Relaxed structures from a DFT study of these cases:
- an N dangling bond (backed by two Si and one Ga) with added F near the interface of Si3N4 on the polar faces of Al0.25Ga0.75N
- an N dangling bond (backed by two Si and one Ga) near the interface of Si3N4 on the polar faces of Al0.25Ga0.75N

They can include metastable forms and reference structures, such as a clean host or a free molecule. Learned potentials proposed many of the starting structures, and made any amorphous part.

A periodic cell (Al20FGa55H21N146Si50, charge -1), relaxed in r2SCAN:
293
Lattice="11.4786 0 0 -0.4415 11.4701 0 -0.3003 -0.2072 23.7841" pbc="T T T"
H 7.494 10.086 0.03
N 10.184 1.167 0.483
N 9.13 4.357 0.714
N 4.253 11.055 0.721
N 6.964 1.947 0.767
N 3.812 2.694 0.826
N 6.047 4.998 0.78
N -0.057 6.53 0.776
N 2.079 8.839 0.84
N 10.529 9.624 0.845
N 1.609 0.372 0.943
N 0.715 3.476 0.867
N 5.212 8.016 0.903
N 3.062 5.777 0.97
N 8.263 7.325 0.972
N 7.468 10.371 1.005
Ga 8.716 2.442 1.237
Ga 6.516 0.219 1.34
Al 9.238 10.941 1.332
Ga 3.334 0.867 1.415
Al 0.383 1.637 1.357
Ga 5.665 3.151 1.393
Ga 1.758 7.007 1.437
Ga 10.075 7.829 1.431
Al 0.811 10.145 1.411
Ga 2.546 4.061 1.464
Ga 10.89 4.762 1.495
Ga 7.794 5.524 1.47
Al 4.728 6.244 1.455
Ga 3.865 9.309 1.46
Ga 6.946 8.599 1.563
N 8.771 2.48 3.248
N 9.219 10.914 3.243
N 6.513 0.168 3.313
N 0.346 1.721 3.273
N 5.647 3.292 3.348
N 0.842 10.042 3.32
N 3.477 0.927 3.362
N 2.557 4.025 3.409
N 10.936 4.792 3.382
N 7.804 5.514 3.387
N 4.804 6.303 3.372
N 1.715 7.082 3.407
N 10.071 7.82 3.357
N 3.875 9.294 3.392
N 6.923 8.585 3.465
Ga 1.674 0.414 3.908
Ga 10.084 1.218 3.945
Ga 6.978 1.97 3.906
Al 3.028 5.796 3.933
Ga 3.89 2.723 3.978
Ga 0.795 3.475 3.988
Ga 9.166 4.244 3.98
Al 6.066 5.027 3.974
Ga -0.057 6.573 4.015
Ga 8.298 7.312 4.002
Al 5.19 8.056 4.009
Al 2.124 8.834 3.996
Ga 10.533 9.632 3.951
Ga 7.437 10.413 3.955
Ga 4.337 11.117 4.003
N 2.994 5.821 5.848
N 1.689 0.439 5.875
N 10.09 1.212 5.89
N 6.981 1.934 5.877
N 3.892 2.73 5.915
N 0.771 3.521 5.929
N 9.237 4.279 5.916
N 6.098 5.024 5.851
N 8.322 7.341 5.926
N 5.18 8.113 5.882
N 2.161 8.837 5.888
N 10.53 9.637 5.888
N 7.415 10.442 5.904
N -0.04 6.538 5.953
N 4.37 11.11 5.954
Al 6.543 0.198 6.52
Ga 3.453 0.941 6.541
Ga 8.749 2.478 6.513
Ga 5.669 3.239 6.519
Ga 2.568 4.029 6.521
Al 10.975 4.78 6.524
Ga 7.86 5.538 6.506
Ga 4.771 6.303 6.512
Al 1.717 7.079 6.483
Ga 10.105 7.858 6.535
Ga 6.966 8.633 6.498
Al 3.89 9.353 6.512
Ga 0.829 10.129 6.544
Ga 9.201 10.902 6.539
Ga 0.381 1.714 6.553
N 6.543 0.216 8.418
N 8.759 2.498 8.445
N 10.997 4.781 8.41
N 7.829 5.548 8.43
N 1.732 7.091 8.36
N 6.952 8.627 8.434
N 3.932 9.325 8.392
N 3.431 0.988 8.491
N 0.421 1.687 8.509
N 5.644 3.281 8.466
N 2.619 3.994 8.471
N 4.84 6.311 8.459
N 10.111 7.905 8.466
N 0.853 10.182 8.501
N 9.213 10.909 8.48
Ga 9.205 4.31 9.028
Ga -0.03 6.596 9.014
Ga 8.318 7.356 9.007
Al 5.232 8.088 9.014
Al 1.728 0.445 9.142
Ga 10.089 1.231 9.097
Ga 6.986 1.999 9.093
Al 3.918 2.741 9.071
Ga 0.844 3.504 9.119
Al 6.114 5.027 9.051
Ga 3.031 5.813 9.062
Ga 2.165 8.852 9.094
Ga 7.431 10.409 9.081
Ga 4.319 11.13 9.053
Ga 10.565 9.692 9.179
N 3.944 2.744 10.946
N 9.212 4.33 10.941
N 6.143 5.009 10.939
N 0.004 6.646 10.926
N 8.357 7.388 10.905
N 5.235 8.097 10.888
N 1.704 0.451 11.043
N 10.076 1.306 11.026
N 2.985 5.851 10.989
N 2.207 8.812 11.044
N 7.444 10.426 11.034
N 4.286 11.057 10.984
N 7.058 2.001 11.054
N 0.829 3.482 11.107
N 10.574 9.767 11.18
Ga 10.992 4.872 11.524
Ga 4.796 6.289 11.541
Ga 6.479 0.19 11.582
Al 0.366 1.686 11.618
Al 8.808 2.598 11.572
Ga 5.679 3.242 11.645
Ga 7.876 5.635 11.592
Al 1.696 7.079 11.645
Ga 10.115 7.909 11.575
Ga 7.004 8.607 11.552
Al 3.956 9.279 11.579
Ga 3.485 0.971 11.69
Ga 2.642 4.044 11.684
Ga 0.968 10.123 11.837
Ga 9.149 11.04 11.752
H 0.221 1.363 13.173
H 3.642 1.119 13.25
N 6.118 0.091 13.413
N 8.997 2.985 13.367
N 10.835 5.242 13.438
N 5.008 6.169 13.426
N 7.021 8.314 13.433
N 3.029 4.206 13.501
N 8.111 5.807 13.5
N 1.432 7.208 13.498
N 10.025 7.857 13.454
N 4.114 8.748 13.511
N 5.619 3.203 13.731
N 9.062 0.038 13.758
N 1.618 9.875 13.751
H 6.589 3.47 13.935
H 0.01 4.551 13.861
Si 9.193 4.607 13.937
H 4.306 9.684 13.906
Si 8.442 7.46 14.014
Si 5.534 7.658 14.034
Si -0.175 6.893 14.082
H 0.343 2.535 14.196
Si 4.538 4.73 14.209
Si 2.44 8.388 14.259
H 9.354 11.014 14.326
Si 7.003 11.244 14.444
Si 5.676 1.435 14.467
Si 8.888 1.765 14.549
N 0.528 3.297 14.853
Si 2.177 3.8 14.905
Si 0.924 10.662 15.029
N 7.319 1.439 15.128
N 1.585 0.852 15.328
N 10.703 10.696 15.478
N 3.416 2.799 15.643
N 9.255 4.341 15.597
N 5.776 7.697 15.744
N 8.535 7.924 15.704
N 4.723 0.551 15.754
N 10.114 1.836 15.763
N 1.894 5.179 15.804
N -0.367 6.853 15.813
N 6.685 10.248 15.758
N 4.601 5.022 15.92
N 2.915 8.126 15.936
Si 10.66 3.449 15.996
Si -0.045 0.848 16.092
Si 3.075 1.255 16.117
H 9.095 5.114 16.242
Si 7.115 8.656 16.278
N 1.316 10.074 16.64
Si 0.56 5.694 16.738
Si 4.454 7.958 16.725
Si 5.369 10.963 16.72
Si 4.471 3.566 16.81
Si 9.842 7.548 16.797
H 6.407 2.311 16.926
Si 3.047 5.572 17.041
Si -0.332 10.223 17.098
Si 2.652 9.361 17.268
N 4.369 9.664 17.255
N -0.284 4.243 17.394
N 5.636 2.542 17.557
N 2.573 1.449 17.749
N -0.084 0.366 17.813
H 6.872 6.079 17.834
N 1.627 6.349 17.81
N 10.343 8.949 17.785
N 9.486 6.383 17.916
N 6.862 0.246 17.997
N 3.365 4.142 18
N 4.035 6.82 18.031
N 7.141 8.876 17.995
H 1.971 0.728 18.116
Si 8.076 6.094 18.708
Si 7.397 10.495 18.713
Si 2.666 2.831 18.763
Si 5.867 1.399 18.945
Si 10.192 4.218 18.852
N 9.838 2.439 18.956
Si 2.233 7.274 19.01
N 2.34 9.028 18.964
H 8.831 2.421 19.09
Si 10.417 0.829 19.2
N 9.012 10.814 19.302
N 8.479 4.557 19.375
F 0.483 7.642 19.376
Si 6.554 8.232 19.537
Si 10.107 9.394 19.452
N 4.981 -0.022 19.753
N 3.919 2.337 19.845
Si 4.417 6.333 19.754
N 1.406 3.154 19.924
N -0.273 5.256 19.911
N 5.483 4.942 20.052
N 7.465 6.937 20.139
N 4.966 8.014 20.128
N 6.457 2.531 20.207
N 6.688 9.858 20.154
N 2.151 0.39 20.304
Si 7.151 4.111 20.316
N 2.685 6.082 20.255
N 9.716 7.994 20.322
N 0.041 9.916 20.348
Si 1.765 10.099 20.278
Si 10.936 6.863 20.372
Si 3.782 0.797 20.576
Si 4.938 3.396 20.596
Si 1.291 4.82 20.574
Si 4.778 9.801 20.601
Si 1.145 1.654 20.904
H -0.281 10.735 20.88
N 11.012 0.97 20.989
Si 8.522 7.482 21.418
N 3.114 9.895 21.446
N 0.325 7.357 21.842
Si 7.179 10.178 21.79
H 0.113 8.347 21.901
N 8.353 0.336 22.007
N 7.295 4.307 22.083
N 4.468 3.659 22.242
N 5.477 10.226 22.218
H 7.565 0.915 22.323
N 4.043 0.972 22.276
Si 9.817 1.258 22.346
N 0.739 4.867 22.3
N 9.458 6.011 22.279
N 8.004 8.79 22.335
N 1.649 2.302 22.429
N 10.08 3.039 22.398
H 5.434 6.144 22.432
Si 8.894 4.367 22.723
Si 3.98 10.841 22.743
Si 5.724 4.745 22.811
Si -0.313 6.168 22.827
Si 3.396 2.418 22.887
Si 0.347 3.348 22.919
H 1.846 8.582 23.603
H 10.154 9.375 23.608
H 7.909 7.286 23.75
H 4.964 7.86 23.666

A periodic cell (Al20FGa55H21N146Si50, charge +1), relaxed in r2SCAN:
293
Lattice="11.4786 0 0 -0.4415 11.4701 0 -0.3003 -0.2072 23.7841" pbc="T T T"
N 10.225 1.226 0.465
N 0.074 6.634 0.548
N 9.19 4.436 0.676
N 7.022 1.99 0.768
N 3.865 2.734 0.826
N 0.779 3.531 0.844
N 6.12 5.041 0.756
N 2.153 8.909 0.847
N 10.591 9.686 0.838
N 4.361 11.104 0.803
N 1.662 0.418 0.917
N 3.125 5.813 0.928
N 8.33 7.383 0.897
N 5.262 8.053 0.898
N 7.507 10.427 0.967
Ga 8.763 2.519 1.254
Ga 10.176 7.861 1.344
Al 9.279 10.98 1.309
Ga 6.585 0.294 1.448
Ga 3.383 0.911 1.431
Al 0.437 1.686 1.354
Ga 5.717 3.199 1.394
Ga 10.975 4.876 1.406
Al 4.783 6.276 1.446
Ga 1.824 7.057 1.383
Al 0.869 10.194 1.427
Ga 2.609 4.109 1.46
Ga 7.851 5.578 1.464
Ga 7.004 8.645 1.526
Ga 3.926 9.346 1.497
N 9.241 10.941 3.222
N 0.375 1.752 3.264
N 8.806 2.52 3.25
N 5.679 3.322 3.349
N 10.978 4.845 3.312
N 10.114 7.842 3.291
N 0.877 10.082 3.327
N 6.55 0.21 3.377
N 3.503 0.958 3.375
N 2.591 4.059 3.402
N 7.837 5.55 3.374
N 4.836 6.33 3.365
N 1.75 7.114 3.371
N 6.964 8.615 3.429
N 3.912 9.325 3.417
Ga 1.7 0.448 3.93
Ga 10.113 1.242 3.94
Ga 7.012 2.018 3.94
Al 3.053 5.83 3.931
Ga 10.561 9.653 3.93
Ga 3.916 2.755 3.986
Ga 0.819 3.516 3.966
Ga 9.216 4.288 3.958
Al 6.095 5.056 3.975
Ga -0.019 6.608 3.995
Ga 8.342 7.346 3.981
Al 5.229 8.08 4.008
Al 2.15 8.857 3.999
Ga 7.473 10.433 3.972
Ga 4.357 11.147 4.032
N 1.696 0.454 5.894
N 10.1 1.219 5.889
N 6.989 1.952 5.901
N 3.896 2.743 5.925
N 0.777 3.535 5.917
N 9.254 4.292 5.901
N 6.105 5.035 5.856
N 2.997 5.839 5.85
N -0.029 6.552 5.941
N 8.335 7.354 5.911
N 5.192 8.125 5.885
N 2.164 8.847 5.897
N 10.538 9.645 5.878
N 7.425 10.447 5.918
N 4.369 11.125 5.981
Al 6.547 0.205 6.53
Ga 8.763 2.488 6.513
Ga 5.668 3.25 6.534
Ga 2.57 4.043 6.522
Al 10.984 4.794 6.522
Ga 7.872 5.548 6.495
Ga 4.773 6.314 6.514
Al 1.721 7.091 6.497
Ga 10.114 7.867 6.532
Ga 6.974 8.636 6.505
Al 3.891 9.36 6.521
Ga 9.213 10.908 6.543
Ga 3.453 0.958 6.566
Ga 0.386 1.729 6.562
Ga 0.832 10.139 6.554
N 6.524 0.2 8.431
N 10.983 4.775 8.415
N 7.815 5.534 8.427
N 1.714 7.088 8.386
N 6.928 8.61 8.445
N 3.904 9.317 8.41
N 3.408 0.987 8.529
N 0.408 1.682 8.532
N 8.748 2.479 8.45
N 5.619 3.265 8.488
N 2.601 3.991 8.481
N 4.813 6.301 8.468
N 10.095 7.897 8.472
N 0.833 10.18 8.528
N 9.202 10.898 8.493
Ga 9.189 4.288 9.018
Al 6.089 5.015 9.039
Ga -0.052 6.588 9.026
Ga 8.3 7.343 9.003
Al 5.2 8.076 9.023
Ga 10.078 1.217 9.112
Ga 6.968 1.981 9.091
Al 3.885 2.742 9.102
Ga 0.831 3.499 9.129
Ga 3.007 5.8 9.085
Ga 2.137 8.85 9.123
Ga 7.415 10.392 9.077
Ga 4.296 11.119 9.06
Al 1.706 0.437 9.18
Ga 10.547 9.677 9.192
N 9.174 4.272 10.938
N 6.095 4.977 10.927
N -0.043 6.62 10.949
N 8.312 7.354 10.909
N 5.166 8.068 10.906
N 3.878 2.744 11.005
N 2.938 5.819 11.03
N 7.406 10.385 11.037
N 4.236 11.029 11.001
N 1.671 0.431 11.121
N 10.052 1.266 11.057
N 7.016 1.954 11.064
N 0.795 3.469 11.124
N 2.143 8.8 11.101
N 10.532 9.732 11.219
Ga 10.942 4.837 11.508
Ga 7.835 5.577 11.537
Ga 4.756 6.249 11.547
Ga 6.941 8.569 11.536
Ga 6.441 0.139 11.581
Al 8.764 2.543 11.578
Ga 5.649 3.21 11.63
Ga 10.062 7.877 11.589
Al 3.897 9.25 11.614
Ga 3.466 0.952 11.698
Al 0.33 1.688 11.668
Al 1.649 7.05 11.67
Ga 9.101 10.999 11.747
Ga 2.57 4.037 11.778
Ga 0.902 10.098 11.903
H 0.22 1.495 13.246
H 3.793 1.121 13.308
N 6.036 -0.064 13.404
N 8.92 2.891 13.389
N 10.758 5.152 13.434
N 8.019 5.69 13.443
N 4.945 6.082 13.449
N 6.905 8.229 13.407
N 1.368 7.116 13.535
N 9.923 7.761 13.483
N 3.99 8.672 13.567
N 5.516 3.113 13.712
N 2.893 4.238 13.658
N 8.968 -0.034 13.812
H -0.058 4.484 13.858
Si 9.109 4.515 13.911
Si 8.3 7.329 13.938
N 1.475 9.777 13.93
H 6.482 3.351 13.964
Si 5.42 7.594 14.032
H 4.203 9.601 13.968
Si -0.246 6.796 14.061
Si 4.5 4.622 14.193
H 0.395 2.587 14.347
Si 2.328 8.309 14.348
H 9.247 10.914 14.346
Si 5.486 1.279 14.397
Si 6.892 11.154 14.475
Si 8.769 1.689 14.583
N 0.494 3.346 15.037
N 7.171 1.349 15.114
Si 2.112 3.876 15.125
Si 0.808 10.454 15.285
N 1.345 0.679 15.472
N 9.153 4.298 15.589
N 8.31 7.684 15.634
N 3.259 2.671 15.711
N 5.611 7.646 15.748
N 10.538 10.459 15.686
N 4.574 0.402 15.77
N 10.012 1.8 15.822
N -0.397 6.791 15.802
N 6.541 10.143 15.781
N 4.658 4.774 15.925
Si 10.565 3.445 16.052
N 2.746 8.079 16.052
Si 2.909 1.11 16.164
H 8.977 5.118 16.151
N 1.928 5.253 16.244
Si 11.231 0.718 16.252
Si 6.986 8.548 16.276
Si 9.777 7.715 16.484
Si 4.312 7.935 16.746
N 10.058 9.443 16.745
Si 4.472 3.281 16.808
Si 5.243 10.845 16.786
H 6.372 2.022 16.857
Si 3.429 5.374 17.047
Si 0.49 5.821 16.98
N 1.255 10.026 16.955
N 5.659 2.318 17.534
N 11.024 4.306 17.452
N 4.238 9.559 17.456
Si 2.511 9.163 17.611
H 6.875 6.21 17.73
Si -0.269 10.237 17.677
N 2.589 1.33 17.832
N 4.033 6.699 17.947
N 9.475 6.82 17.947
N 6.904 0.117 18.026
N -0.193 0.418 17.965
N 3.478 3.985 18.044
N 7.114 8.784 18
H 2.19 0.561 18.344
N 0.696 6.934 18.375
H 8.73 2.289 18.603
Si 8.038 6.195 18.629
Si 7.457 10.373 18.733
Si 2.651 2.738 18.804
Si 10.096 4.02 18.921
Si 5.965 1.29 18.975
N 9.639 2.339 19.056
F -0.173 9.592 19.113
N 8.408 4.606 19.152
Si 10.678 6.755 19.184
Si 10.323 0.8 19.379
N 2.165 8.906 19.421
N 9.014 10.749 19.549
Si 6.525 8.185 19.569
Si 4.294 6.301 19.659
N 5.007 -0.03 19.825
N 1.266 3.045 19.825
N 10.996 5.162 19.879
Si 1.668 7.294 19.869
N 3.784 2.343 20.018
N 5.454 4.957 19.993
N 6.431 2.556 20.144
N 2.595 5.849 20.114
N 7.583 6.984 20.147
N 4.93 7.95 20.131
Si 7.134 4.148 20.227
N 6.666 9.806 20.168
N 10.073 7.929 20.256
N 2.152 0.297 20.412
Si 1.144 4.691 20.46
Si 4.921 3.408 20.577
Si 3.796 0.776 20.657
Si 9.95 9.579 20.678
Si 4.822 9.777 20.677
Si 1.752 10.069 20.75
Si 1.143 1.611 20.933
N 10.992 0.998 21.039
Si 8.833 7.399 21.28
N 0.833 7.332 21.489
N 0.073 9.898 21.469
H 0.418 8.265 21.618
N 3.245 9.896 21.672
Si 7.309 10.334 21.698
N 8.638 9.137 21.877
N 8.346 0.486 22.002
N 7.384 4.372 21.992
N 4.557 3.677 22.246
N 0.793 4.829 22.172
N 9.579 6.088 22.23
H 0.046 10.582 22.221
N 4.128 0.974 22.333
N 5.644 10.211 22.274
H 7.562 1.003 22.423
Si 9.829 1.357 22.399
N 1.706 2.315 22.404
N 10.139 3.106 22.39
H 5.512 6.173 22.391
Si -0.097 6.251 22.524
Si 8.974 4.444 22.69
Si 5.802 4.776 22.785
Si 3.468 2.447 22.889
Si 0.411 3.37 22.909
Si 4.147 10.886 22.857
H 1.93 8.68 23.61
H 10.286 9.451 23.599
H 7.989 7.17 23.666
H 4.964 7.889 23.661
H 6.95 10.144 23.773

A periodic cell (Al20FGa55H21N146Si50, charge +1), relaxed in r2SCAN:
293
Lattice="11.4786 0 0 -0.4415 11.4701 0 -0.3003 -0.2072 23.7841" pbc="T T T"
N 10.225 1.224 0.435
N 0.087 6.657 0.549
N 9.2 4.455 0.675
N 7.02 2.009 0.774
N 3.877 2.745 0.833
N 0.782 3.545 0.848
N 6.13 5.055 0.759
N 2.162 8.92 0.847
N 10.601 9.698 0.842
N 4.369 11.11 0.795
N 1.669 0.427 0.906
N 3.133 5.822 0.925
N 8.339 7.397 0.896
N 5.269 8.063 0.898
N 7.511 10.438 0.954
Al 0.445 1.694 1.348
Ga 8.754 2.536 1.252
Al 9.282 10.984 1.309
Ga 6.59 0.311 1.446
Ga 3.389 0.921 1.433
Ga 5.723 3.215 1.407
Ga 10.983 4.893 1.412
Ga 1.836 7.069 1.393
Ga 10.185 7.873 1.351
Al 0.88 10.206 1.431
Ga 2.619 4.121 1.468
Ga 7.858 5.593 1.472
Al 4.789 6.286 1.451
Ga 7.009 8.655 1.528
Ga 3.934 9.355 1.5
N 8.812 2.53 3.244
N 9.242 10.949 3.216
N 0.378 1.759 3.255
N 10.982 4.857 3.314
N 10.118 7.851 3.292
N 0.883 10.091 3.327
N 6.553 0.218 3.373
N 3.506 0.966 3.372
N 5.682 3.333 3.356
N 2.595 4.068 3.404
N 7.84 5.56 3.376
N 4.84 6.338 3.367
N 1.755 7.122 3.373
N 6.968 8.623 3.428
N 3.916 9.333 3.417
Ga 1.704 0.456 3.935
Ga 10.116 1.25 3.94
Ga 7.015 2.026 3.943
Al 3.057 5.838 3.941
Ga 10.565 9.662 3.933
Ga 3.919 2.762 3.992
Ga 0.822 3.523 3.968
Ga 9.22 4.297 3.961
Al 6.098 5.066 3.983
Ga -0.014 6.618 4.002
Ga 8.346 7.355 3.988
Al 5.232 8.087 4.013
Al 2.155 8.866 4.005
Ga 7.474 10.441 3.975
Ga 4.36 11.155 4.036
N 1.696 0.459 5.893
N 10.101 1.224 5.885
N 6.99 1.956 5.899
N 3.897 2.747 5.926
N 0.777 3.541 5.915
N 9.255 4.298 5.9
N 6.106 5.041 5.86
N 2.999 5.844 5.854
N -0.027 6.559 5.943
N 8.336 7.361 5.914
N 5.194 8.13 5.887
N 2.165 8.852 5.899
N 10.539 9.651 5.877
N 7.425 10.452 5.917
N 4.37 11.13 5.98
Al 6.547 0.209 6.535
Ga 8.763 2.493 6.513
Ga 5.668 3.255 6.539
Ga 2.571 4.048 6.529
Al 10.986 4.8 6.525
Ga 7.872 5.554 6.502
Ga 4.773 6.319 6.524
Al 1.722 7.096 6.506
Ga 10.115 7.874 6.539
Ga 6.974 8.641 6.513
Al 3.892 9.364 6.528
Ga 9.213 10.912 6.546
Ga 3.454 0.962 6.573
Ga 0.386 1.734 6.565
Ga 0.833 10.144 6.56
N 6.524 0.201 8.432
N 8.745 2.483 8.446
N 10.983 4.781 8.414
N 7.813 5.536 8.43
N 1.714 7.09 8.392
N 6.925 8.612 8.449
N 3.903 9.319 8.413
N 3.406 0.988 8.529
N 0.406 1.685 8.528
N 5.616 3.265 8.488
N 2.601 3.992 8.481
N 4.81 6.302 8.475
N 10.093 7.9 8.475
N 0.831 10.182 8.527
N 9.199 10.898 8.491
Ga 9.19 4.29 9.019
Al 6.086 5.014 9.045
Ga -0.053 6.591 9.036
Ga 8.298 7.346 9.01
Al 5.196 8.076 9.033
Ga 10.075 1.219 9.108
Ga 6.967 1.981 9.095
Al 3.883 2.741 9.111
Ga 0.83 3.502 9.131
Ga 3.002 5.798 9.099
Ga 2.135 8.853 9.133
Ga 7.413 10.394 9.085
Ga 4.294 11.121 9.07
Al 1.703 0.439 9.187
Ga 10.546 9.681 9.201
N 9.174 4.272 10.935
N 6.089 4.97 10.931
N 8.307 7.353 10.915
N 5.16 8.062 10.916
N 10.044 1.266 11.044
N 3.874 2.738 11.008
N 2.93 5.81 11.044
N -0.046 6.625 10.958
N 7.403 10.382 11.043
N 4.233 11.028 11.005
N 1.661 0.432 11.117
N 7.015 1.952 11.062
N 0.791 3.473 11.115
N 2.139 8.801 11.102
N 10.527 9.732 11.218
Ga 10.943 4.837 11.513
Ga 7.831 5.571 11.534
Ga 6.935 8.567 11.545
Ga 6.437 0.138 11.589
Al 8.763 2.542 11.576
Ga 5.643 3.198 11.637
Ga 4.749 6.238 11.555
Ga 10.057 7.881 11.597
Al 3.889 9.251 11.62
Ga 3.453 0.946 11.719
Al 0.321 1.693 11.661
Al 1.649 7.055 11.682
Ga 2.563 4.021 11.796
Ga 9.102 11.003 11.751
Ga 0.895 10.102 11.926
H 0.169 1.538 13.226
H 3.752 1.086 13.31
N 6.051 -0.067 13.413
N 8.923 2.893 13.384
N 10.76 5.158 13.435
N 8.013 5.677 13.436
N 6.891 8.207 13.415
N 4.923 6.057 13.459
N 1.369 7.136 13.548
N 9.911 7.76 13.493
N 3.98 8.673 13.576
N 5.52 3.088 13.713
N 2.889 4.172 13.68
N 8.998 -0.033 13.8
H -0.056 4.492 13.877
Si 9.113 4.513 13.908
Si 8.29 7.309 13.935
N 1.445 9.81 13.901
H 6.485 3.334 13.964
Si 5.398 7.573 14.03
H 4.218 9.6 13.97
Si -0.246 6.8 14.058
Si 4.49 4.581 14.192
H 9.287 10.917 14.331
Si 5.507 1.264 14.44
H 0.372 2.593 14.376
Si 2.305 8.358 14.354
Si 6.926 11.154 14.464
Si 8.786 1.695 14.581
N 0.469 3.38 15.034
N 7.2 1.341 15.12
Si 2.123 3.78 15.157
N 1.23 0.805 15.336
Si 0.849 10.558 15.275
N 9.148 4.305 15.589
N 8.299 7.63 15.644
N 5.586 7.635 15.745
N 10.583 10.448 15.678
N 4.643 0.399 15.793
N 9.99 1.806 15.841
N 3.222 2.529 15.761
N -0.387 6.797 15.805
N 6.61 10.133 15.778
N 4.643 4.694 15.918
Si 10.556 3.448 16.058
H 8.957 5.129 16.139
N 2.71 8.143 16.087
Si 11.235 0.703 16.201
N 1.948 5.225 16.247
Si 2.8 0.902 16.28
Si 6.978 8.521 16.252
Si 9.781 7.707 16.466
N 10.049 9.455 16.684
N 1.794 10.584 16.722
Si 5.286 10.842 16.741
Si 4.421 3.198 16.801
Si 4.295 7.933 16.762
H 6.363 2.019 16.862
Si 3.456 5.343 17.039
Si 0.52 5.821 16.968
N 11.013 4.319 17.464
Si 2.595 9.377 17.502
N 4.354 9.542 17.471
N 5.666 2.32 17.554
H 6.875 6.245 17.747
N 11.182 0.491 17.948
N 2.45 1.399 17.895
N 4.064 6.674 17.936
N 6.941 0.138 18.018
N 9.489 6.869 17.966
N 7.134 8.771 17.992
N 3.499 3.984 18.061
Si 10.358 10.334 18.056
H 2.042 0.648 18.426
N 0.722 6.933 18.366
H 8.798 2.331 18.482
Si 8.05 6.232 18.629
Si 7.408 10.352 18.685
Si 2.635 2.784 18.829
Si 10.094 4.082 18.933
F -0.031 9.57 18.893
Si 5.985 1.304 18.964
N 9.584 2.412 19.127
N 8.408 4.648 19.151
Si 10.715 6.779 19.178
Si 10.353 0.944 19.415
N 2.215 8.965 19.358
N 9.175 10.643 19.374
Si 4.311 6.303 19.641
Si 6.544 8.196 19.575
N 5.03 -0.016 19.821
Si 1.716 7.34 19.804
N 1.269 3.092 19.869
N 11.002 5.199 19.899
N 3.788 2.367 20.031
N 5.477 4.969 20
N 2.616 5.881 20.11
N 4.954 7.967 20.128
N 6.451 2.559 20.165
Si 7.145 4.165 20.226
N 7.609 7.013 20.16
N 6.726 9.826 20.165
N 10.111 7.955 20.262
N 2.172 0.324 20.442
Si 1.16 4.74 20.476
Si 4.934 3.423 20.583
Si 3.819 0.8 20.656
Si 4.82 9.784 20.663
Si 1.793 10.089 20.692
Si 10.009 9.549 20.782
N 11.017 1.03 21.043
Si 1.182 1.648 20.952
Si 8.861 7.4 21.278
N 0.113 9.933 21.433
N 0.875 7.357 21.472
H 0.48 8.287 21.616
N 3.262 9.907 21.653
Si 7.309 10.351 21.716
H 7.593 1.149 21.824
N 8.396 0.507 21.854
N 8.669 9.18 21.894
N 7.404 4.391 21.991
H 0.099 10.657 22.148
N 0.811 4.859 22.185
N 9.601 6.115 22.233
N 4.153 0.99 22.334
N 4.574 3.693 22.252
N 5.654 10.219 22.259
Si 9.837 1.388 22.41
N 1.726 2.338 22.426
N 10.153 3.13 22.385
H 5.535 6.189 22.394
Si -0.064 6.286 22.528
Si 8.988 4.466 22.695
Si 5.818 4.792 22.791
Si 3.491 2.462 22.898
Si 0.43 3.398 22.918
Si 4.153 10.898 22.852
H 1.941 8.687 23.611
H 10.306 9.466 23.605
H 7.995 7.175 23.666
H 4.967 7.892 23.661
H 6.927 10.15 23.769
